Simulation summary

## monoclinic HfO2, titanium substitutional on hafnium, charge +1, spin 1/2, about C1 symmetry, nucleus: O with 3 Hf at 2.05 to 2.12 Å, 2.73 Å from the atom with the most spin
DD-PBE0 on HSE06 geometries results
¹⁷O Fermi contact term: -2.21 MHz
¹⁷O anisotropic hfi parameter (A∥ − a)/2: -4.20 MHz
¹⁷O quadrupole coupling constant: -0.59 MHz
spin density integrated over the atom's Voronoi cell: 0.022 electrons

## α-quartz SiO2, yttrium substitutional on silicon, charge 0, spin 1/2, about C1 symmetry, nucleus: O with 1 Si at 1.58 Å and 1 Y at 2.07 Å, 2.83 Å from the atom with the most spin
DD-PBE0 on HSE06 geometries results
¹⁷O Fermi contact term: -7.72 MHz
¹⁷O anisotropic hfi parameter (A∥ − a)/2: -2.83 MHz
¹⁷O quadrupole coupling constant: -2.62 MHz
spin density integrated over the atom's Voronoi cell: 0.014 electrons